DFT results

Task: estimate the PET-OMat-S (machine-learned potential) result for FeGa₂Mn [Fm3̄m].
Answer: ΔEf -0.06 eV atom⁻¹

Task: estimate the HSE06 result for AuNiSb₂ [P3̄m1] (remark: doubtful: it includes the strain energy of another functional's geometry).
Answer: ΔEf -0.18 eV atom⁻¹

Q: What does PBEsol give for CaNaS₂Tl [C2/m]?
A: The ΔEf is -1.19 eV atom⁻¹.

Q: What does LDA give for Co₃Ru₃Ta₂ [Fmmm]?
A: The ΔEf is -0.22 eV atom⁻¹.

Q: What does HSE06 give for GaY₂ [I4/mmm]?
A: The ΔEf is -0.45 eV atom⁻¹.

Task: estimate the HSE06 result for Cd₂MgS₂Te [I4̄m2].
Answer: ΔEf -0.94 eV atom⁻¹

Task: estimate the PET-OMat-S (machine-learned potential) result for AlNaSe₂ [P3̄m1].
Answer: ΔEf -0.99 eV atom⁻¹

Q: What does SevenNet-0 (machine-learned potential) give for Ge₄ScY₃ [Cm]?
A: The ΔEf is -0.89 eV atom⁻¹.